[PBEsol ΔSCF on r²SCAN+rVV10 geometries] bare monoclinic ZrO2(-111), surface Zr atom (bonded to 6 O and H; 1.4 Å below the adsorbate-free surface's top heavy atom) beside intact adsorbed SiH2(NHtBu)2, coverage 0.75 per nm² (remark: its lab check passed, but had no case like this; less sure for a transition metal in a compound): Zr 3d5/2 BE shift from the substrate signal = -0.03 eV